DFT results

| Crystal | System | Functional | Remark | co-adsorption energy of both molecules before reaction (negative if bound) [eV] | net reaction energy including product desorption, relative to the separated reactants [eV] | Energy of the separated products relative to the separated reactants, at the most favourable site found [eV] | Energy of reaction from the isolated reactants to the adsorbed products, without desorption [eV] |
|---|---|---|---|---|---|---|---|
| a-SiO2 surface, OH coverage 4.1 nm⁻² | etch step (*O)3Si(OH) + HF(g) + NH3(g) → (*O)2SiF(OH) + *OH + NH3(g) (HF breaking the Si-O back bond, with NH3 as the proton's relay), reactant-state bonds at one Si centre: r(Si–O) = 1.60/1.63/1.64/1.64 Å, cell area = 1.45 nm² | rev-vdW-DF2//r2SCAN+rVV10 | not checked against measurements; one patch of a glass that a learned potential made; one site of one small amorphous model; the surface is metastable, as it has a lower form | -1.81 | -0.71 | -1.55 | -1.41 |